Calculated properties

r2SCAN meta-GGA gives the vanadium cobalt germanide VCoGe in F-43m a volume per atom of 13.6 A^3/atom.

HSE06+D3 gives Re8Te8Se8AtCl31 in P1 a calculated bandgap of 3.07 eV.

r2SCAN meta-GGA predicts that the (0001) face of sodium zirconium nitride Na6Zr14N21 in P-3 has an E_surf of 0.85 J/m^2.

r2SCAN+U gives Fe3Al2Si3O12 in Cc (remark: the magnetic order is undecided) a magnetic moment per atom of 0.00 μ_B/atom.

r2SCAN meta-GGA predicts that the (001) surface of Hf4Ti10N15 in P4/n has a work function of 2.44 eV.

r2SCAN+U predicts that Nd3Cu2Hf(PO4)(SO4)3(TeO3)4 in P1 has a G-modulus of 31 GPa and a modulus of elasticity in tension of 78 GPa.

r2SCAN+rVV10 predicts that the mercury zinc beryllium selenide Hg4Zn3BeSe8 in P2221 has a bulk modulus B of 62 GPa.

r2SCAN meta-GGA predicts that Heusler ScPd2Sn in Fm-3m has a crystallographic density Dx of 8.93 g/cm³, a ΔE vs. competing phases of -36 meV/atom, a cohesion energy of 4.74 eV per atom and a density of states at the Fermi level of 0.42 per eV per atom.